DFT results

transition-state theory on rev-vdW-DF2//r²SCAN+rVV10 predicts that the reaction Hf(NMe2)4 → C8H23HfN4* + H* (by C-H scission; Hf(NMe2)4 = tetrakis(dimethylamido)hafnium) at a full inhibitor layer of butanal (bound by butanal → C4H7O* + ½ H2; 5.4 per nm²), less one molecule per cell, on bare Pt(111) (1.67 nm² cell, gas at 10 Pa) (remark: not checked against measurements; a product has no bond to the surface, and might desorb; assumes that the H is carried off; the reference layer relaxed to a lower form; with estimated vibrations) has a common logarithm of the net per-site reaction rate in s⁻¹ at 150 °C, competition from other reactions ignored of -11.0, a common logarithm of the net per-site reaction rate in s⁻¹ at 250 °C, competition from other reactions ignored of -10.1 and a common logarithm of the net per-site reaction rate in s⁻¹ at 350 °C, competition from other reactions ignored of -9.4.
transition-state theory on optB88-vdW//r²SCAN+rVV10 predicts that the reaction [C5HF6O2]* + Ru(tmm)(CO)3 → [C5HF6O2]Ru(tmm)(CO)2* + CO (Ru(tmm)(CO)3 = tricarbonyl(trimethylenemethane)ruthenium) at a full inhibitor layer of hexafluoroacetylacetone (enol) (bound by Hhfac → C5HO2F6* + ½ H2; 2.5 per nm²) on clean ruthenium (0001) surface (1.57 nm² cell, gas at 10 Pa) (remark: not checked against measurements; from a constrained structure, not a true saddle; with estimated vibrations) has a log10(k/s⁻¹) from the adsorbed state at 250 °C of -12.5.